| Formula | System | Functional | Remark | Ground-state Hf partial charge from intrinsic atomic orbitals [e] |
|---|---|---|---|---|
| non-crystalline HfO2 layer over a non-crystalline In2O3 underlayer | Hf atom (bonded to 5 O at 2.03 to 2.37 Å and 1 N at 2.12 Å; bonded to the added N; 0.5 Å into the amorphous HfO2 from the interface) at an O vacancy with added N (charge -1; at the interface) in a stack | HSE06 | one small model of the interface | 1.58 |
| Si(001)/SiO2/HfO2 stack | Hf atom (bonded to 7 O at 1.96 to 2.40 Å; 0.3 Å into the amorphous SiO2 from the SiO2/HfO2 interface nearest the channel's lower face) in a stack | HSE06 | one small model of the interface | 1.61 |